Computed values

Ta₃Nb₄VC₆N₂ (No. 8) by PBE (remark: doubtful: it includes the strain energy of another functional's geometry) -> energy of mixing from Ta3Nb4VN8 and Ta3Nb4VC8 in the Cm structure -9.765 meV/atom
Ta₃Nb₄VC₂N₆ (No. 8) by PBE (remark: doubtful: it includes the strain energy of another functional's geometry) -> energy of mixing from Ta3Nb4VN8 and Ta3Nb4VC8 in the Cm structure -28.31 meV/atom